When La5P4Sb in C2/m is calculated with GGA-PBEsol, the density of states within about 0.4 eV of the Fermi energy is 0.220 states/eV per atom.

We ran GGA-PBEsol on Sc5Co2In4 in No. 55 and found that its density of states within about 0.4 eV of the Fermi energy is 0.666 states/eV per atom.

We ran r²SCAN+rVV10 on the point defect Ga_Si in LaMn2BSi2 in No. 123 (1 out of 8) and found that its density of states within about 0.4 eV of the Fermi energy is 0.341 states/eV per atom, its spin polarization near the Fermi level is -5.97 %, its M_tot per cell is 21.43 μ_B and its maximum site-projected spin moment is 2.844 μ_B.

We ran GGA-PBEsol on the point defect Zr_Ti (12-fold site) in Ti3B2 in No. 127 (1 out of 18) and found that its density of states within about 0.4 eV of the Fermi energy is 0.920 states/eV per atom.

We ran r²SCAN on the point defect In_Ge in YGe in No. 62 (1 out of 16) and found that its density of states within about 0.4 eV of the Fermi energy is 0.459 states/eV per atom.

When the point defect Ni_Zn in Sr3Pt7Zn2 in No. 12 (1 out of 6) is calculated with GGA-PBEsol, the density of states within about 0.4 eV of the Fermi energy is 0.533 states/eV per atom.

We ran r²SCAN on La2Os4GaCu3C2 in No. 107 and found that its density of states within about 0.4 eV of the Fermi energy is 0.567 states/eV per atom.

We ran HSE on the point defect C_S^{0} in Nb4SnC2S in No. 187 (32 atoms/cell) and found that its density of states within about 0.4 eV of the Fermi energy is 0.360 states/eV per atom.